compound; symmetry; functional; computed electronic band gap [eV]; expt.
tetragonal CoCu8; I4/mmm; r²SCAN; 0.00; -
trigonal Hf4TiS4Se6; P3m1; vdW-DF3-opt1; 0.00; -
rhombohedral In2GaAlP4; R3m; HSE03; 1.53; Al0.25Ga0.25In0.5P (alloy, F-43m): band gap 2.25 eV (disordered alloy, at direct-indirect crossover composition)
orthorhombic LiVNO; Pmmn; r²SCAN; 0.00; -